Formula & Space group & Functional & Remark & ω$_{max}$(Γ) [cm⁻¹] \\
\hline
tetragonal AgPtSc & P4/nmm, #129 & PET-MAD-S 1.6 (machine-learned potential) & without LO-TO splitting & 209 \\
orthorhombic Br$_4$CsCu$_2$Li & I222, #23 & PET-OMat-S+D3(BJ) (machine-learned potential) & without LO-TO splitting & 314 \\
tetragonal HfNb$_5$Ta$_4$ & P4/mmm, #123 & PBEsol & without LO-TO splitting & 198 \\
rhombohedral Bi$_2$LaY & R$\bar{3}$m, #166 & LDA & without LO-TO splitting & 161 \\
Hf2AlC MAX phase & P63/mmc & PBEsol & without LO-TO splitting & 612 \\
PtAgCu5Al & R3m & PET-OMat-S (machine-learned potential) & without LO-TO splitting & 259 \\
tetragonal Ag$_4$Au$_4$Pd & I4/mmm, #139 & EAM (force field) & without LO-TO splitting & 156 \\
orthorhombic AgAl$_2$MgSr & Imm2, #44 & PBEsol & without LO-TO splitting & 287 \\
orthorhombic AuBa$_2$Cu & Amm2, #38 & PBEsol & without LO-TO splitting & 125 \\
rhombohedral Al$_2$Ti$_3$W$_3$ & R32, #155 & EAM (force field) & without LO-TO splitting & 361 \\
triclinic AuLa$_3$S$_6$ & P$\bar{1}$, #2 & SevenNet-0 (machine-learned potential) & without LO-TO splitting & 314 \\
rhombohedral Ba$_2$BiCaO$_6$ & R$\bar{3}$, #148 & MACE-MPA-0 (machine-learned potential) & without LO-TO splitting & 593 \\
orthorhombic BiSb$_3$Te$_6$ & Imm2, #44 & PBEsol & without LO-TO splitting & 140 \\
monoclinic Cd$_2$P$_4$Sr$_3$ & C2/m, #12 & PBEsol & without LO-TO splitting & 397 \\
monoclinic Ba$_5$Bi$_2$O$_2$ & C2/m, #12 & PBEsol & without LO-TO splitting & 319 \\
orthorhombic CuFrO$_2$ & Cmcm, #63 & PBEsol & without LO-TO splitting & 657 \\
rhombohedral Ba$_2$GaPt & R3m, #160 & PBEsol & without LO-TO splitting & 177 \\
rhombohedral CGe$_8$Sn & R3m, #160 & PBEsol & without LO-TO splitting & 608 \\
MgLaNi2Si2 & P-3m1 & PBEsol & without LO-TO splitting & 358 \\
In2AlNAs2 & I-4m2 & MACE-MPA-0 (machine-learned potential) & without LO-TO splitting & 407 \\
Co2NiAgAl4 & Cmmm & PET-OMat-S (machine-learned potential) & without LO-TO splitting & 370 \\
WPd8 & I4/mmm & SevenNet-0 (machine-learned potential) & without LO-TO splitting & 195 \\
rhombohedral CZr$_3$ & R$\bar{3}$m, #166 & PBEsol & without LO-TO splitting & 549 \\
triclinic NbReS$_4$ & P$\bar{1}$, #2 & rVV10 & without LO-TO splitting & 422 \\